Q: What does r2SCAN with HSE06 band edges give for niobium-site zinc ($\mathrm{Zn_{Nb}}$) in ζ-diniobium pentoxide (remark: a further charge may be stable)?
A: The maximum stable charge state, q$_{max}$ is 3 e and the lowest stable net charge is -3 e.

Task: estimate the LAK on r2SCAN geometries result for an O atom (bonded to 2 In and 1 Ga; 3.95 Å from the defect) at interstitial H (charge -1; as a hydroxyl; nearest metals In at 2.5 Å, In at 2.5 Å, In at 2.5 Å, Ga at 2.9 Å and Ga at 3.1 Å) in In-Ga-O in the amorphous phase (In:Ga at. ratio 1:2) (remark: such values missed their lab check; a learned potential made the glass; metals trap two of the electrons, and in HSE06 such forms are almost never as stable as charge +1; includes a lasting rearrangement of the glass).
Answer: C_Q (e²qQ/h) of ¹⁷O 5.34 MHz

Task: estimate the DFT-r2SCAN result for interstitial H (charge -1) in amorphous oxide with a metal composition of In:Ga:Zn = 5:1:6 (remark: not checked against measurements; a learned potential made the glass; without the cell's charged background, about 0.2 eV higher per unit of positive charge; with the core hole its sign may differ; some sites include a lasting rearrangement of the glass; most sites probably have a lower form).
Answer: initial-state O 1s core-electron binding energy shift (ΔCEBE) from the same atoms in the defect-free host, averaged over O within 4 Å of the defect, mean of 28 sites sampled -0.09 eV, initial-state chemical shift of the O 1s binding energy (average for neighbouring O atoms up to 4 Å from the defect, relative to their own defect-free values, lower end of the range over 28 sites) -0.37 eV and initial-state chemical shift of the O 1s binding energy (average for neighbouring O atoms up to 4 Å from the defect, relative to their own defect-free values, upper end of the range over 28 sites) 0.15 eV

Task: estimate the binary-encounter-Bethe (BEB) theory on Hartree-Fock orbitals with an ωB97M-V threshold result for gaseous RhOF2 (name: difluorooxorhodium) (remark: not checked against measurements).
Answer: Maxwellian electron-impact ionization rate coefficient at T$_e$ = 2 eV 2.6e-17 m³/s and Maxwellian electron-impact ionization rate coefficient at T$_e$ = 3 eV 3.6e-16 m³/s

Q: What does RPBE on r2SCAN+rVV10 geometries give for a short-circuited capacitor of tetragonal P4mm PbTiO$_3$ (001) between a SrO-terminated SrRuO$_3$(001) bottom electrode and a Pd(001) top electrode (17 cation planes thick, ending in TiO2, cubic perovskite SrRuO3 and fcc Pd strained to fit the film, abrupt single-domain model) (remark: not checked against measurements)?
A: The [E(P↑) − E(P↓)]/A is 0.76 J/m².

Task: estimate the rev-vdW-DF2//r2SCAN+rVV10 result for the reaction Ga(dmae)* + 2 F* → Ga vacancy + GaF2(dmae)(g) (dmae = 2-dimethylaminoethoxide) at a top Ga atom (originally bonded to 5 F) on GaF3(01-12) at its fivefold site (2.01 nm² cell) (remark: not checked against measurements).
Answer: energy to desorb the etch product 4.10 eV

Task: estimate the RPBE//rev-vdW-DF2 result for the reaction CH2C(O)CHC(CH2)O* + O* → CH2C(O)CHC(CH)O* + OH* on Ir(100) (remark: not checked against measurements).
Answer: reaction energy with each species adsorbed separately -0.15 eV

Task: estimate the HISS result for V_O + F near the interface of a-ZrO$_2$ on a-SiO$_2$ (depth in a-ZrO$_2$ = 0.3 Å, relative to interface 1) (remark: one site in one model; a lower structure may be missing; not checked against measurements).
Answer: passivation energy with respect to molecular F$_2$ for E$_F$ at midgap of amorphous ZrO$_2$ (exothermic < 0) -4.76 eV and energy change on passivation from HF, evolving 1/2 H$_2$, with the Fermi level at midgap of amorphous ZrO$_2$ (exothermic < 0) -1.72 eV